First-principles data

Calculations on TiRh5Al4 in P4/mmm with r²SCAN yield an electrons per atom (filled shells, Ti 3d) of 2.7, a band centre from the Fermi level (filled shells, Ti 3d) of -2.43 eV, an electrons per atom (filled shells, Rh 4d) of 8.5, a band centre from the Fermi level (filled shells, Rh 4d) of -3.34 eV, an electrons per atom (filled shells, Al 3p) of 2.1 and a band centre from the Fermi level (filled shells, Al 3p) of -4.58 eV.
Calculations on Li2MnV(PO4)2F2 in P-1 with r2SCAN+U yield an electrons per atom (filled shells, O 2p) of 5.1, a band centre from the valence band top (filled shells, O 2p) of -4.46 eV, an electrons per atom (filled shells, F 2p) of 5.7 and a band centre from the valence band top (filled shells, F 2p) of -5.38 eV.
With r2SCAN+U+rVV10, we obtain for Tl2LaMnBr8 in P-1 an electrons per atom (filled shells, Mn 3d) of 5.1, a band centre from the valence band top (filled shells, Mn 3d) of -4.03 eV, an electrons per atom (filled shells, Br 4p) of 5.4 and a band centre from the valence band top (filled shells, Br 4p) of -1.79 eV.
With r2SCAN+U, we obtain for KTi(SO4)2·H2O in P21/m an electrons per atom (filled shells, K 3p) of 6.0, a band centre from the valence band top (filled shells, K 3p) of -12.54 eV, an electrons per atom (filled shells, Ti 3d) of 2.1, a band centre from the valence band top (filled shells, Ti 3d) of -3.17 eV, an electrons per atom (filled shells, H 1s) of 0.3 and a band centre from the valence band top (filled shells, H 1s) of -9.35 eV.